Relaxed structures from a DFT study of randomly placed Ti atoms on Al sites in NiAl (Pm-3m); 6.1 per 100 lattice sites, or 12% of the Al sites

They can include metastable forms, forms that only their symmetry keeps from distorting, and reference structures, such as a clean host or a free molecule. Many lattices were held, and may come from another functional. Learned potentials proposed many of the starting structures, and made any amorphous part.

A periodic cell (93 Al, 106 Ni and 13 Ti atoms), relaxed in PBEsol with the lattice free:
212
Lattice="-0.0048 -11.5247 5.7445 2.8736 -5.756 -11.4787 14.3939 2.887 2.8718" pbc="T T T"
Ti 4.304 -7.207 -10.038
Ni 2.854 -8.644 -8.595
Ni 5.742 -8.633 -8.592
Ni 2.857 -5.764 -8.605
Ni 5.733 -5.776 -8.578
Ni 8.667 -5.766 -8.591
Ni 11.511 -5.76 -8.591
Ni 17.252 -2.884 -8.584
Ti 4.315 -12.954 -7.169
Al 4.301 -10.062 -7.166
Al 10.08 -10.064 -7.163
Al 4.287 -7.214 -7.151
Al 7.188 -7.2 -7.164
Al 10.096 -7.204 -7.17
Al 12.96 -7.195 -7.171
Al 4.293 -4.331 -7.174
Al 7.2 -4.318 -7.19
Al 10.089 -4.316 -7.166
Al 12.966 -4.322 -7.173
Al 15.808 -4.332 -7.17
Al 7.199 -10.08 -7.141
Ni 2.865 -2.874 -5.755
Ni 2.848 -14.391 -5.727
Ni 5.745 -14.401 -5.731
Ni 2.864 -11.507 -5.732
Ni 5.729 -11.506 -5.71
Ni 8.648 -11.524 -5.714
Ni 11.52 -11.505 -5.727
Ni 2.849 -8.64 -5.714
Ni 5.74 -8.641 -5.716
Ni 8.649 -8.611 -5.737
Ni 11.529 -8.619 -5.738
Ni 14.381 -8.634 -5.735
Ni 17.244 -8.632 -5.719
Ni 2.847 -5.767 -5.732
Ni 5.733 -5.761 -5.746
Ni 8.652 -5.765 -5.748
Ni 11.527 -5.764 -5.742
Ni 14.386 -5.773 -5.725
Ni 5.753 -2.893 -5.731
Ni 8.622 -2.901 -5.731
Ni 11.534 -2.894 -5.741
Ni 14.379 -2.871 -5.739
Al 7.179 -15.867 -4.283
Al 4.313 -15.835 -4.295
Al 4.286 -12.968 -4.285
Ti 7.177 -12.967 -4.304
Al 10.086 -12.95 -4.271
Al 12.949 -12.954 -4.302
Al 4.3 -10.075 -4.292
Al 7.2 -10.061 -4.292
Al 10.076 -10.066 -4.311
Al 12.954 -10.059 -4.295
Al 15.811 -10.066 -4.284
Al 4.305 -7.194 -4.304
Al 7.184 -7.217 -4.312
Al 10.082 -7.191 -4.298
Al 12.961 -7.188 -4.302
Al 15.82 -7.198 -4.289
Ti 7.184 -4.362 -4.319
Al 1.426 -4.312 -4.314
Al 4.285 -4.322 -4.31
Al 10.09 -4.32 -4.301
Al 12.957 -4.33 -4.308
Al 15.821 -4.315 -4.305
Al 10.09 -1.44 -4.331
Al 12.957 -1.442 -4.306
Al 15.814 -1.436 -4.284
Ni 5.744 -14.396 -2.857
Ni 8.638 -14.414 -2.874
Ni 11.513 -14.419 -2.855
Ni 14.379 -14.39 -2.866
Ni 2.862 -11.51 -2.856
Ni 5.739 -11.513 -2.864
Ni 8.642 -11.503 -2.86
Ni 11.529 -11.494 -2.859
Ni 14.388 -11.52 -2.852
Ni 2.857 -8.628 -2.88
Ni 5.741 -8.638 -2.869
Ni 8.648 -8.62 -2.861
Ni 11.529 -8.626 -2.87
Ni 14.387 -8.617 -2.859
Ni 2.854 -5.76 -2.879
Ni 5.754 -5.763 -2.883
Ni 8.626 -5.764 -2.876
Ni 11.533 -5.76 -2.875
Ni 14.392 -5.747 -2.862
Ni 2.861 -2.885 -2.877
Ni 5.756 -2.882 -2.906
Ni 8.618 -2.895 -2.896
Ni 11.543 -2.881 -2.876
Ni 14.393 -2.889 -2.866
Ni 2.85 -14.409 -2.841
Al 4.3 -7.193 -1.45
Al 4.313 -4.319 -1.457
Al 1.423 -1.435 -1.455
Al 4.314 -12.957 -1.438
Al 7.199 -12.962 -1.438
Al 10.08 -12.964 -1.434
Al 12.933 -12.961 -1.431
Ti 15.811 -12.962 -1.416
Al 1.426 -10.071 -1.449
Al 4.299 -10.07 -1.434
Al 7.188 -10.077 -1.443
Al 12.974 -10.068 -1.428
Al 15.826 -10.06 -1.419
Ti 10.1 -10.05 -1.436
Al 1.427 -7.195 -1.426
Al 7.192 -7.191 -1.436
Al 10.091 -7.176 -1.427
Al 12.957 -7.19 -1.43
Al 15.816 -7.193 -1.418
Al 1.43 -4.322 -1.443
Al 7.198 -4.314 -1.428
Al 10.08 -4.342 -1.442
Al 12.947 -4.314 -1.436
Al 15.82 -4.305 -1.428
Ti 10.082 -1.472 -1.439
Al 4.32 -1.446 -1.43
Al 7.195 -1.438 -1.436
Al 12.969 -1.434 -1.437
Ni 2.861 -11.525 -0.014
Ni 5.75 -11.526 -0.002
Ni 8.637 -11.504 -0.016
Ni 11.522 -11.503 -0.013
Ni 14.385 -11.518 0.017
Ni 2.868 -8.643 -0.013
Ni 5.741 -8.63 -0.025
Ni 8.639 -8.622 -0.023
Ni 11.531 -8.618 0.009
Ni 14.381 -8.628 0.014
Ni 5.722 -5.75 0.015
Ni 8.646 -5.754 0.009
Ni 11.533 -5.754 0.013
Ni 2.895 -5.744 0.001
Ni 14.384 -5.736 -0.006
Ni 2.862 -2.872 -0.016
Ni 5.763 -2.879 0.009
Ni 8.648 -2.89 0.014
Ni 11.516 -2.885 -0.004
Ni 14.384 -2.875 0.005
Ni 2.875 -0.021 0.004
Ni 5.76 -0.004 0.002
Ni 8.661 -0.009 -0.008
Ni 11.503 -0.001 -0.016
Ni 14.392 -0.009 0.005
Al 1.424 -12.974 1.434
Al 4.285 -12.963 1.431
Ti 7.179 -12.944 1.429
Ti 1.432 -10.081 1.437
Al 4.316 -10.099 1.429
Al 7.194 -10.06 1.429
Al 10.074 -10.073 1.433
Al 12.939 -10.072 1.439
Al 15.817 -10.071 1.442
Al 1.427 -7.184 1.428
Ti 4.306 -7.234 1.448
Al 7.191 -7.191 1.428
Al 10.072 -7.193 1.438
Al 12.963 -7.176 1.444
Al 1.414 -4.335 1.435
Ti 4.308 -4.263 1.428
Al 7.204 -4.32 1.446
Al 10.081 -4.312 1.431
Al 12.953 -4.308 1.436
Al 4.325 -1.415 1.447
Al 7.201 -1.447 1.438
Al 10.078 -1.443 1.448
Al 12.936 -1.444 1.431
Al 7.202 1.432 1.439
Al 10.077 1.429 1.448
Al 12.951 1.443 1.444
Ni 2.865 -11.529 2.876
Ni 5.737 -11.532 2.864
Ni 8.663 -11.531 2.88
Ni 11.506 -11.525 2.892
Ni 14.379 -11.515 2.867
Ni 2.862 -8.661 2.883
Ni 5.763 -8.65 2.877
Ni 8.639 -8.622 2.879
Ni 11.518 -8.626 2.87
Ni 14.386 -8.624 2.861
Ni 8.645 -5.75 2.871
Ni 2.891 -5.732 2.86
Ni 5.748 -5.734 2.851
Ni 11.518 -5.733 2.857
Ni 14.383 -5.75 2.863
Ni 5.765 -2.866 2.883
Ni 8.656 -2.875 2.883
Ni 11.513 -2.885 2.885
Ni 14.361 -2.865 2.857
Ni 11.507 -0.014 2.875
Ni 14.382 -0.007 2.852
Al 1.418 -10.099 4.33
Al 4.317 -10.078 4.322
Al 7.197 -10.101 4.306
Al 12.965 -10.07 4.31
Ti 10.085 -10.036 4.314
Al 4.321 -7.193 4.316
Ti 7.201 -7.203 4.321
Al 10.092 -7.171 4.312
Al 12.933 -7.185 4.31
Al 10.074 -4.321 4.309
Al 12.958 -4.313 4.312
Al 12.95 -1.432 4.308
Ni 14.387 -8.632 5.735
Ni 11.508 -5.731 5.748
Ni 14.384 -5.746 5.746
Ni 5.77 -8.648 5.769
Ni 8.64 -8.639 5.754
Ni 11.517 -8.638 5.757
Al 12.954 -7.186 7.174

A periodic cell (93 Al, 106 Ni and 13 Ti atoms), relaxed in PBEsol with the lattice free:
212
Lattice="-2.882 5.7473 -11.4885 2.8833 -11.491 -5.7428 -14.4203 -2.8748 0.002" pbc="T T T"
Al -12.988 -7.185 -15.793
Al -10.111 -7.183 -15.776
Al -7.215 -7.172 -15.792
Al -4.312 -7.184 -15.781
Al -7.209 -4.308 -15.782
Al -4.307 -4.323 -15.785
Al -1.429 -4.307 -15.787
Ni -14.409 -5.746 -14.353
Ni -11.563 -5.736 -14.359
Ni -14.424 -2.855 -14.374
Ni -11.542 -2.851 -14.362
Ni -8.678 -2.855 -14.357
Ni -5.722 -2.848 -14.359
Ni -2.889 -2.848 -14.353
Ni -11.564 -8.617 -14.345
Ni -8.647 -8.62 -14.35
Ni -5.768 -5.752 -14.34
Ni -2.855 -5.764 -14.349
Ni -8.651 -5.73 -14.35
Ni -0.002 -5.744 -14.348
Al -12.986 -10.069 -12.914
Al -10.101 -10.052 -12.919
Ti -12.985 -7.174 -12.91
Al -10.107 -7.163 -12.928
Ti -7.215 -7.175 -12.912
Al -4.31 -7.172 -12.915
Al -1.433 -7.185 -12.907
Al -12.991 -4.275 -12.924
Al -10.105 -4.305 -12.916
Al -7.205 -4.28 -12.922
Al -4.313 -4.323 -12.921
Al -1.448 -4.306 -12.913
Al -15.861 -1.43 -12.919
Al -12.997 -1.439 -12.92
Ti -10.099 -1.415 -12.917
Al -7.203 -1.44 -12.922
Ti -4.316 -1.431 -12.875
Al -1.428 -1.427 -12.923
Ti -7.209 1.435 -12.914
Al -4.303 1.448 -12.919
Ni -11.548 -8.628 -11.486
Ni -8.669 -8.607 -11.485
Ni -5.756 -8.608 -11.488
Ni -2.88 -8.615 -11.497
Ni 0.005 -8.621 -11.484
Ni -14.426 -5.736 -11.48
Ni -11.565 -5.722 -11.479
Ni -8.643 -5.728 -11.475
Ni -5.764 -5.739 -11.476
Ni -2.87 -5.75 -11.472
Ni -0.011 -5.747 -11.486
Ni -14.442 -2.861 -11.465
Ni -11.552 -2.856 -11.478
Ni -8.654 -2.864 -11.482
Ni -5.747 -2.88 -11.459
Ni -2.878 -2.878 -11.469
Ni -14.445 -0.002 -11.479
Ni -11.555 0.003 -11.468
Ni -8.644 0.008 -11.463
Ni -5.749 0.012 -11.465
Ni -2.864 0.012 -11.467
Ni -14.435 2.863 -11.488
Ni -11.561 2.862 -11.466
Ni -8.637 2.861 -11.463
Ni -5.738 2.872 -11.467
Ni -2.874 2.881 -11.466
Ni -2.883 5.736 -11.479
Al -12.972 -10.052 -10.059
Al -7.219 -10.055 -10.073
Al -4.32 -10.07 -10.07
Ti -10.117 -7.159 -10.069
Al -4.323 -7.177 -10.06
Al -10.098 -10.067 -10.049
Al -12.995 -7.175 -10.042
Al -7.208 -7.176 -10.041
Al -1.438 -7.192 -10.046
Al -12.992 -4.302 -10.046
Al -10.102 -4.273 -10.048
Al -7.213 -4.311 -10.042
Al -4.312 -4.301 -10.044
Al -1.423 -4.313 -10.045
Al -12.987 -1.43 -10.041
Al -10.096 -1.444 -10.029
Al -7.202 -1.431 -10.047
Al -4.315 -1.434 -10.018
Al -1.45 -1.432 -10.042
Al -15.86 1.435 -10.035
Al -13.002 1.429 -10.032
Ti -10.096 1.43 -10.04
Al -7.19 1.445 -10.024
Al -4.318 1.43 -10.035
Al -1.444 1.444 -10.028
Al -4.308 4.299 -10.037
Ni -11.533 -11.512 -8.632
Ni -8.665 -11.505 -8.629
Ni -5.785 -11.489 -8.619
Ni -11.542 -8.613 -8.624
Ni -8.673 -8.606 -8.625
Ni -5.765 -8.637 -8.613
Ni -2.888 -8.633 -8.616
Ni 0.025 -8.624 -8.633
Ni 0.007 -5.75 -8.619
Ni -11.542 -5.727 -8.617
Ni -8.672 -5.728 -8.625
Ni -5.749 -5.729 -8.622
Ni -2.883 -5.732 -8.633
Ni -14.43 -2.877 -8.603
Ni -11.558 -2.872 -8.602
Ni -8.635 -2.872 -8.598
Ni -5.772 -2.883 -8.614
Ni -2.864 -2.882 -8.616
Ni -0.01 -2.854 -8.606
Ni -14.438 -0.015 -8.592
Ni -11.553 -0.006 -8.591
Ni -8.639 -0.008 -8.592
Ni -5.762 0.002 -8.596
Ni -2.867 0.002 -8.605
Ni -8.654 2.882 -8.6
Ni -5.737 2.877 -8.593
Ni -2.883 2.867 -8.602
Al -10.096 -12.935 -7.179
Al -12.969 -10.064 -7.183
Al -10.121 -10.057 -7.189
Ti -7.259 -10.06 -7.185
Ti -4.341 -10.071 -7.183
Ti -1.393 -10.062 -7.183
Al 1.475 -10.067 -7.186
Al -12.971 -7.176 -7.202
Al -10.1 -7.176 -7.182
Al -7.217 -7.168 -7.195
Al -4.324 -7.169 -7.186
Al -1.433 -7.183 -7.208
Al -12.982 -4.306 -7.179
Al -10.101 -4.304 -7.187
Al -7.209 -4.318 -7.185
Al -4.32 -4.307 -7.182
Al -1.429 -4.32 -7.191
Al -12.99 -1.444 -7.172
Al -10.101 -1.436 -7.187
Al -7.2 -1.446 -7.174
Al -4.318 -1.444 -7.197
Al -1.441 -1.438 -7.174
Al -10.093 1.424 -7.161
Al -7.211 1.445 -7.179
Al -4.316 1.427 -7.167
Al -1.442 1.437 -7.171
Ni -5.794 -11.473 -5.752
Ni -2.881 -11.477 -5.751
Ni -5.783 -8.634 -5.765
Ni -2.887 -8.638 -5.765
Ni 0.032 -8.63 -5.751
Ni -11.548 -5.744 -5.757
Ni -8.662 -5.731 -5.758
Ni -5.779 -5.74 -5.764
Ni -2.86 -5.746 -5.763
Ni 0.022 -5.735 -5.762
Ni -11.543 -2.877 -5.758
Ni -8.663 -2.879 -5.761
Ni -5.764 -2.878 -5.761
Ni -2.878 -2.873 -5.765
Ni 0.017 -2.869 -5.763
Ni -8.649 -0.024 -5.75
Ni -5.763 -0.018 -5.758
Ni -2.869 -0.018 -5.754
Ni -11.531 -11.501 -5.744
Ni -8.671 -11.488 -5.745
Ni 0.033 -11.501 -5.727
Ni -11.537 -8.606 -5.746
Ni -8.669 -8.615 -5.748
Ni -14.41 -2.883 -5.748
Ni -14.42 -0.018 -5.74
Ni -11.549 -0.02 -5.741
Ti -1.415 -7.185 -4.352
Al -10.108 -10.049 -4.31
Al -7.225 -10.041 -4.3
Al -12.982 -7.18 -4.321
Al -10.103 -7.17 -4.314
Al -7.22 -7.175 -4.332
Al -4.328 -7.176 -4.309
Al 1.46 -7.175 -4.314
Al -12.979 -4.313 -4.316
Al -10.109 -4.309 -4.329
Al -7.213 -4.307 -4.313
Al -4.312 -4.329 -4.328
Al -1.434 -4.296 -4.318
Ti -4.31 -1.452 -4.32
Al -12.984 -1.45 -4.319
Al -10.103 -1.448 -4.322
Al -7.212 -1.45 -4.318
Al -1.421 -1.448 -4.315
Al -4.321 1.436 -4.323
Al -1.436 1.421 -4.318
Ni -5.774 -5.751 -2.89
Ni -2.839 -5.773 -2.878
Ni -0.002 -5.757 -2.878
Ni -11.548 -5.745 -2.882
Ni -8.673 -5.745 -2.895
Ni -14.405 -2.88 -2.88
Ni -11.549 -2.89 -2.877
Ni -8.68 -2.883 -2.894
Ni -5.744 -2.885 -2.892
Ni -2.879 -2.879 -2.876
Ni 0.017 -2.866 -2.884
Ni -5.765 0.002 -2.871
Ni -2.87 -0.005 -2.885
Al -12.99 -4.315 -1.432
Ti -10.101 -4.318 -1.433
Al -7.218 -4.3 -1.44
Al -7.214 -1.468 -1.434
Al -10.105 -1.446 -1.439
Al -4.314 -1.443 -1.422
Al -1.432 -1.446 -1.442

A periodic cell (93 Al, 106 Ni and 13 Ti atoms), relaxed in PBEsol with the lattice free:
212
Lattice="-0.002 -5.7494 11.504 -8.6209 8.6241 5.7535 -11.4972 -8.6274 -2.8757" pbc="T T T"
Al -12.911 -7.183 -1.436
Al -10.047 -7.169 -1.428
Ni -11.479 -8.632 0.013
Ni -14.378 -5.737 -0.006
Ni -11.478 -5.708 0.001
Ni -8.613 -5.739 0.024
Ni -8.648 -2.854 0.037
Ni -5.732 -2.845 -0.037
Al -10.029 -7.184 1.442
Ti -12.884 -7.135 1.437
Al -15.804 -4.288 1.44
Al -7.193 -4.307 1.435
Al -12.93 -1.445 1.435
Al -4.312 -1.427 1.449
Al -1.433 -1.433 1.432
Al -4.309 1.445 1.431
Al -12.939 -4.283 1.453
Al -10.074 -4.302 1.461
Al -4.323 -4.311 1.458
Al -10.071 -1.418 1.454
Al -7.197 -1.432 1.453
Ni -11.478 -8.615 2.871
Ni -8.612 -8.63 2.9
Ni -5.773 -5.755 2.876
Ni -14.374 -5.739 2.883
Ni -11.48 -5.731 2.902
Ni -8.625 -5.726 2.898
Ni -17.245 -2.885 2.891
Ni -14.372 -2.865 2.891
Ni -11.492 -2.856 2.903
Ni -8.636 -2.874 2.888
Ni -5.778 -2.881 2.886
Ni -2.859 -2.878 2.889
Ni -20.089 -0.001 2.882
Ni -17.239 -0.018 2.883
Ni -14.361 -0.021 2.879
Ni -11.501 -0.008 2.89
Ni -8.643 0.007 2.891
Ni -5.769 0.014 2.897
Ni -8.624 2.866 2.88
Ni -5.765 2.886 2.874
Ni -2.867 0.002 2.961
Al -12.928 -10.061 4.311
Al -10.051 -10.076 4.309
Al -12.937 -7.186 4.323
Al -10.052 -7.177 4.315
Al -7.19 -7.188 4.309
Al -15.801 -4.314 4.327
Al -12.935 -4.305 4.322
Al -10.065 -4.294 4.334
Al -7.193 -4.305 4.327
Al -4.319 -4.333 4.303
Al -15.796 -1.459 4.331
Ti -4.354 -1.473 4.313
Ti -1.379 -1.47 4.303
Al -18.662 -1.446 4.323
Al -12.939 -1.437 4.33
Al -10.068 -1.427 4.329
Al -7.218 -1.43 4.324
Ti -15.802 1.429 4.32
Al -12.937 1.407 4.329
Al -10.072 1.439 4.33
Al -7.213 1.437 4.332
Ti -4.356 1.479 4.32
Ti -12.946 4.261 4.323
Al -10.047 4.302 4.333
Al -7.182 4.311 4.318
Ni -11.484 -8.614 5.742
Ni -8.625 -8.624 5.729
Ni -5.766 -5.751 5.743
Ni -8.638 -5.746 5.738
Ni -2.869 -2.878 5.74
Ni -5.761 0.008 5.748
Ni -2.856 0.017 5.67
Ni -11.514 5.735 5.749
Ni -11.461 -11.503 5.756
Ni -14.366 -8.623 5.769
Ni -14.365 -5.754 5.77
Ni -11.496 -5.748 5.755
Ni -17.231 -2.902 5.76
Ni -14.361 -2.89 5.774
Ni -11.51 -2.879 5.762
Ni -8.648 -2.872 5.757
Ni -5.768 -2.876 5.772
Ni -17.221 -0.011 5.758
Ni -14.376 -0.011 5.78
Ni -11.502 -0.009 5.776
Ni -8.646 0.006 5.766
Ni -14.383 2.853 5.786
Ni -11.502 2.862 5.777
Ni -8.614 2.873 5.779
Ni -5.754 2.887 5.77
Ni -8.598 5.73 5.782
Al -12.921 -10.059 7.174
Al -10.057 -10.054 7.176
Al -15.803 -7.196 7.178
Al -12.93 -7.193 7.189
Al -10.061 -7.18 7.177
Al -7.185 -7.187 7.17
Al -4.326 -7.205 7.183
Al -15.804 -4.325 7.19
Al -12.935 -4.323 7.191
Al -10.068 -4.304 7.185
Al -7.212 -4.317 7.189
Ti -4.321 -4.309 7.191
Al -1.411 -4.296 7.187
Al -12.937 -1.451 7.197
Al -18.646 -1.449 7.196
Al -15.81 -1.447 7.195
Al -10.069 -1.441 7.195
Al -7.2 -1.439 7.19
Al -4.305 -1.414 7.191
Al -15.822 1.426 7.216
Al -12.946 1.433 7.2
Al -10.059 1.426 7.203
Al -7.184 1.436 7.197
Al -4.305 1.435 7.199
Al -10.055 4.296 7.195
Al -7.17 4.302 7.2
Ni -11.48 -11.48 8.621
Ni -8.605 -11.509 8.608
Ni -14.365 -8.627 8.633
Ni -11.5 -8.623 8.622
Ni -8.636 -8.607 8.591
Ni -17.227 -5.771 8.613
Ni -14.374 -5.759 8.616
Ni -8.645 -5.75 8.619
Ni -5.772 -5.751 8.64
Ni -11.5 -5.741 8.607
Ni -2.871 -5.732 8.61
Ni -20.085 -2.889 8.615
Ni -17.223 -2.896 8.628
Ni -14.376 -2.883 8.621
Ni -11.512 -2.882 8.615
Ni -8.631 -2.873 8.618
Ni -5.763 -2.854 8.618
Ni -2.875 -2.863 8.62
Ni -14.372 -0.014 8.634
Ni -11.52 -0.008 8.61
Ni -8.616 -0.005 8.611
Ni -5.756 0.005 8.639
Ni -11.495 2.856 8.617
Ni -8.609 2.864 8.62
Ni -5.747 2.866 8.638
Ni -8.6 5.724 8.62
Ni -5.751 -8.613 8.665
Al -15.804 -7.2 10.048
Al -12.945 -4.329 10.049
Al -10.066 -1.441 10.04
Al -10.064 1.426 10.045
Al -7.201 -10.061 10.071
Ti -12.928 -10.034 10.07
Al -10.028 -10.046 10.058
Al -12.926 -7.173 10.056
Al -10.088 -7.187 10.063
Ti -7.242 -7.195 10.072
Ti -4.283 -7.145 10.069
Al -18.666 -4.336 10.054
Al -15.807 -4.33 10.061
Al -10.07 -4.318 10.056
Al -7.19 -4.306 10.052
Al -4.317 -4.284 10.072
Al -1.433 -4.3 10.069
Al -15.802 -1.447 10.055
Al -12.936 -1.449 10.059
Al -7.198 -1.434 10.065
Al -4.31 -1.439 10.063
Al -12.94 1.44 10.066
Al -7.187 1.434 10.061
Al -10.055 4.279 10.069
Al -7.172 4.302 10.067
Ni -14.379 -8.6 11.489
Ni -11.495 -8.616 11.511
Ni -17.231 -5.772 11.494
Ni -14.374 -5.764 11.482
Ni -8.642 -5.753 11.508
Ni -5.767 -5.753 11.492
Ni -11.514 -5.745 11.499
Ni -2.865 -5.732 11.498
Ni -17.236 -2.883 11.489
Ni -14.377 -2.888 11.472
Ni -11.506 -2.891 11.476
Ni -8.629 -2.883 11.489
Ni -5.769 -2.863 11.497
Ni -2.869 -2.849 11.517
Ni -14.385 -0.016 11.472
Ni -11.478 -0.017 11.495
Ni -8.648 -0.001 11.51
Ni -5.745 0.004 11.483
Ni -11.498 2.861 11.513
Ni -8.611 2.852 11.493
Ti -18.653 -4.321 12.943
Al -15.793 -4.332 12.924
Al -12.943 -4.322 12.933
Al -10.077 -4.33 12.944
Al -7.206 -4.302 12.939
Ti -10.065 -1.487 12.929
Al -15.801 -1.441 12.933
Al -12.947 -1.445 12.924
Al -7.185 -1.428 12.931
Al -4.332 -1.429 12.935
Al -7.174 1.429 12.939
Ti -10.062 1.456 12.94
Al -15.812 -7.188 12.953
Ni -14.377 -2.904 14.371
Ni -11.504 -2.897 14.385
Ni -11.491 -0.029 14.389
Ni -8.63 -0.02 14.357
Ni -5.737 0.007 14.377
Ni -8.602 2.882 14.386
Al -10.036 1.431 15.834
Al -7.186 1.417 15.819
